crystal & symmetry & theory & result \\
\hline
Ni$_{5}$PdSnSr$_{2}$ & Cm, no. 8 & r²SCAN & shear sound speed (polycrystalline) 1.904 km/s; elastic-constant Debye temperature T$_{D}$ 245.9 K \\
imiterite Ag$_{2}$HgS$_{2}$ & - & PBEsol+D3(BJ) & calculated energy gap 0.5 eV \\